Computed values

## iridium disulphide (IrS2) [Pnma]
HSE06+SOC results
intrinsic Seebeck coefficient at 600 K: 76 μV/K

## TlHoSe2 [R-3m]
HSE06 results
intrinsic Seebeck coefficient at 900 K: 392 μV/K

## TiLa2BaN4 [Cmcm]
HSE06+SOC results
thermoelectric power of the undoped crystal parallel to the a axis at 900 K: -592 μV/K
Seebeck coefficient along b at zero doping and T = 900 K: -1156 μV/K
Seebeck coefficient along c at zero doping and T = 900 K: -1157 μV/K

## BaCaMgBi2 [Cmc21]
HSE06+SOC results
intrinsic Seebeck coefficient at 600 K: 7 μV/K
intrinsic Seebeck coefficient at 900 K: -10 μV/K

## GaCd2CuSe4 [I-42m]
HSE06+SOC results
intrinsic Seebeck coefficient at 900 K: -554 μV/K

## Sr2BaTe3 [P-3m1]
HSE06+SOC results
intrinsic Seebeck coefficient at 900 K: -319 μV/K

## Bi2Mg2Sr [P-3m1]
r²SCAN+SOC results
remark: The undoped crystal's own electrons and holes change the coefficient by 10 μV/K or more up to 10¹⁸ per cm³ at 600 K and up to 10¹⁹ at 900 K, and the second set's often at heavier doping and lower temperature too. Those values hang on the gap, and on giving electrons and holes the same relaxation time. r2SCAN usually makes a gap too narrow. HSE06 gives these bands a gap of 0.50 eV
intrinsic Seebeck coefficient at 300 K: -135 μV/K

## ordered Hg0.25Zn0.75O [Pmn2_1]
HSE06+SOC results
intrinsic Seebeck coefficient at 600 K: -831 μV/K
intrinsic Seebeck coefficient at 900 K: -557 μV/K